DFT results

| Formula | Space group | Case | Method | Calculated band gap [eV] |
|---|---|---|---|---|
| ordered Zn0.2Hg0.8Se0.4Te0.6 | I-4m2, no. 119 | in the unit cell of CdHg4Se2Te3 | B3LYP | 0.2 |